NbSe2I2 (space group C2/m) | r2SCAN+rVV10 | mean hole mass within the layers 1.91 mₑ
tetragonal Tl$_2$ZnSe$_2$ (space group P$\bar{4}$m2) | r2SCAN+rVV10 | mean hole mass within the layers 0.32 mₑ
trigonal Y$_2$CBr$_2$ (space group P$\bar{3}$m1) | r2SCAN+rVV10 | mean hole mass within the layers 1.42 mₑ
tetragonal Tl$_2$MgSe$_2$ (space group P$\bar{4}$m2) | r2SCAN+rVV10 | mean hole mass within the layers 0.40 mₑ
tetragonal YOI (space group P4/nmm) | r2SCAN+rVV10 | mean hole mass within the layers 0.51 mₑ